## CH3 adsorbed on Si-terminated CoSi2(111) precovered with 5.4 CH3 per nm², A = 1.12 nm²
rev-vdW-DF2 results
remark: the surface itself rearranges; the layer rearranges into a lower form than its reference
smallest bond length between C of the adsorbate and Si of the surface: 1.90 angstrom
length of the C–H bond in the adsorbed state: 1.10 angstrom